DFT results

formula, symmetry, system, theory, result
HfTiO4, I41/amd, -, PBE0, calculated minimum direct band gap 5.978 eV
Pb2SSe, P4/mmm, -2.4% biaxial strain in the (110) plane, PET-OMat-S (machine-learned potential), V/N 27 Å3/atom